{"formula": "chalcopyrite-type ZnGeP2", "case": "gap: HSE06, wavelength: 589, thickness: 500", "xc": "an independent-particle absorption spectrum (r2SCAN, shifted to HSE06's gap)", "computed offset of the absorption edge above Eg [eV]": 0.48, "index of refraction at 589 nm": 3.60, "birefringence (λ = 589 nm)": 0.054, "lab value": "refractive index = 3.14 (at 2300 nm), size of the birefringence = 0.04 (at 10600 nm)"}